At the GFN1-xTB (tight binding) level, Sn2GeSi (space group P3m1) shows a volume of 28.0 Å³/atom.